C6H18BGaO (P21/c), at 0.5 GPa | optB88-vdW | hole mass (harmonic mean over directions) 3.897 m_e